CdBe3S2Se2 in P3m1 was studied in PBE, where its average volume per atom equals 18.6 Å³/atom.
Experiment gives Rh (Fm-3m) a bulk modulus of 270.4 GPa (300 K). Rh in Fm-3m was studied in GFN1-xTB (tight binding), where its bulk modulus equals 194 GPa.
Within RPBE, Pt2Ni6GeSi7 in Pm (at 10 GPa) is found to have a density of electronic states g(E) within roughly 0.4 eV on either side of the Fermi level of 0.281 states/eV per atom.
Within PBEsol, Co3Cu2 in C2/m (+1.6% biaxial strain in the (100) plane, other dimensions held) is found to have a density of electronic states g(E) within roughly 0.2 eV on either side of the Fermi level of 1.034 states/eV per atom, a spin polarisation of the electronic states near the Fermi level of -68.55 %, a maximum site-projected spin moment of 1.652 μ_B and a mean in-plane normal stress in the tension-positive convention of 6.498 GPa.
Within r2SCAN, Cd3SeTe2 in P3m1 (+2% uniaxial strain along [0001], other dimensions held) is found to have a total energy per atom referenced to zero strain of 2.632 meV/atom and a uniaxial normal stress (compression negative) of 1.448 GPa.
In the lab, unstrained SnO (P4/nmm) shows a band gap of 0.7 eV. Within r2SCAN+rVV10, α-SnO in P4/nmm (-1% biaxial strain in the (001) plane) is found to have a calculated band gap of 0.00 eV.
Within PET-OMat-S (machine-learned potential), Cs4PbSnSe6 in Cm (+1% biaxial strain in the (001) plane) is found to have an average volume per atom of 44.2 Å³/atom.
Within PBE+D3(BJ), LiCaMg2 in P4/mmm (+3.6% biaxial strain in the (001) plane, other dimensions held) (remark: doubtful) is found to have a total energy per atom referenced to zero strain of 11.43 meV/atom.
Within PBE, SrCaFe2O6 in P4/mmm is found to have a maximum site-projected spin moment of 2.871 μ_B.
Within optB86b-vdW, NbWCN in Cm is found to have a density of electronic states g(E) within roughly 0.4 eV on either side of the Fermi level of 0.136 states/eV per atom.
Experimentally, In2S3 (β, I41/amd) has a band gap of 2.0 eV (direct). In2S3 in R-3c was studied in PBE+D3(BJ), where its calculated band gap equals 0.29 eV.
B6N5P in Cm (+2% biaxial strain in the (010) plane) was studied in r2SCAN, where its average volume per atom equals 7.1 Å³/atom.
Ba3SiSe in P3m1 was studied in vdW-DF-cx, where its hole conductivity effective mass (directional harmonic mean) equals 0.603 m0.
Ga3SbSe3Te3 in Cm was studied in r2SCAN (remark: doubtful: it includes the strain energy of another functional's geometry), where its heat of formation equals -0.35 eV atom⁻¹.
Within rev-vdW-DF2, TiSiTe2 in Pmm2 (at 3 GPa) is found to have an electronic density of states at the Fermi level N(EF) of 0.527 states/eV per atom.
Within LDA, RuNiSi2 in P21 (+1.6% biaxial strain in the (100) plane) is found to have a lattice constant a of 4.472 Å, a cell length b of 4.653 Å, a cell length c of 4.611 Å, a density of 7.476 g/cm^3, a mean nearest-neighbour distance of 2.356 Å and a shortest bond length from Si to its first coordination sphere of 2.342 Å.